formula, functional, remark, bond dissociation energy D_0 [eV]
gas-phase dissociation ZrCl3(NMe2) → ZrCl2(NMe2) + Cl, ωB97M-V//ωB97X-D3(BJ), not checked against measurements, 5.00